Computed values

LDA predicts that P substituting for C in a sheet of Sc4C2F3 (1 in 8) (remark: doubtful) has a work function of 4.31 eV.
PBEsol predicts that a (101̄0)-oriented V₃Cr₃Ge₂ surface (space group R32, #155) (3.8 Å thin film) has a mean distance to the closest neighbouring atom of 2.306 Å, an extent of the slab's atomic coordinates along the surface normal of 2.537 Å and a minimum atomic pair distance r_min of 2.155 Å.